Calculated properties

compound & symmetry & theory & result & observed \\
\hline
yttrium fluoride (YF3) & Cmcm, orthorhombic & DFT (r2SCAN) & mass density 5.06 g/cm³; energy relative to competing phases 27 meV/atom; cohesive energy of the solid 6.15 eV per atom & YF3 (Pnma): density 5.069 g/cm³, cohesive energy 6.14 eV per atom (heats of formation) \\
scandium tungsten nickel silicide (Sc3W2NiSi3) & Amm2, orthorhombic & DFT-PBE & formation energy per atom -0.54 eV per atom & - \\
Lu-Ir compound Lu5Ir3 & P6_3/mcm, hexagonal & r2SCAN+rVV10 & current spin polarization (I_maj − I_min)/(I_maj + I_min) 0.0 %; rms electron velocity at the Fermi level 3.28 10⁵ m/s; lowest plasma frequency ω_p along any direction 2.43 eV; resistivity scaling figure of merit ρ_0 × λ 29.5 10⁻¹⁶ Ω m²; product of bulk resistivity and mean free path along the most favourable axis 26.1 10⁻¹⁶ Ω m²; worst-axis ρλ product 31.5 10⁻¹⁶ Ω m² & - \\
Cs2GeSbAs & Pbam, orthorhombic & r2SCAN+rVV10 & mass density 4.47 g/cm³; energy relative to competing phases 26 meV/atom; cohesive energy of the solid 2.80 eV per atom & - \\